First-principles data

According to MS2, tetragonal Zr2Si2TeSe (space group P4mm) (remark: doubtful: it includes the strain energy of another functional's geometry) has a formation energy of -0.95 eV per atom.
At the SevenNet-l3i5 (machine-learned potential) level, Sr2NbSbO7 (space group Cm) shows a formation energy of -2.45 eV per atom.
According to OFR2, orthorhombic La3PSe2 (space group Immm) (remark: doubtful: it includes the strain energy of another functional's geometry) has a formation energy of -2.07 eV per atom.
According to SevenNet-0 (machine-learned potential), SrAgTaS4 (space group P21/m) (remark: doubtful: it relaxed to a cell whose proportions differ from the given one's by over 8%) has a formation energy of -1.07 eV per atom.
At the PBEsol level, monoclinic In6Ga4As3P5Sb2 (space group Cm) shows a formation energy of -0.16 eV per atom.
According to HSE06, rhombohedral CsHSe (space group R3m) (remark: doubtful: it includes the strain energy of another functional's geometry) has a formation energy of -0.79 eV per atom. When CsHSe (Pm-3m) is measured, the formation enthalpy is -36.7 kcal/mol, or -0.53 eV/atom (298 K).
According to r2SCAN, tetragonal Al4PAs2Sb (space group I-42m) has a formation energy of -0.55 eV per atom.
According to r²SCAN+rVV10, cubic Nb6PtAl (space group Pm-3) (remark: doubtful: it includes the strain energy of another functional's geometry) has a formation energy of -0.34 eV per atom.
At the optB88-vdW level, monoclinic ZrAg5 (space group C2/m) (remark: doubtful: it includes the strain energy of another functional's geometry) shows a formation energy of -0.01 eV per atom.
At the r2SCAN level, tetragonal BaRuIrGe2 (space group I-4m2) shows a formation energy of -0.63 eV per atom.
According to r2SCAN, monoclinic Sc2Au2Zn3 (space group C2/m) has a formation energy of -0.58 eV per atom.
At the r2SCAN level, orthorhombic BaSr2O3 (space group Immm) shows a formation energy of -2.88 eV per atom.
At the PBEsol level, monoclinic Y4HfZrAs5P (space group Cm) shows a formation energy of -1.45 eV per atom.
At the LDA level, monoclinic Au4Ag2Cd2Sn (space group C2/m) (remark: doubtful: it includes the strain energy of another functional's geometry) shows a formation energy of -0.06 eV per atom.
At the HSE06 level, monoclinic Ni3Sb2As2 (space group P21/c) (remark: doubtful: it includes the strain energy of another functional's geometry) shows a formation energy of -0.26 eV per atom.
According to PET-OMat-S (machine-learned potential), rhombohedral InGa3AsSb3 (space group R3m) has a formation energy of -0.14 eV per atom.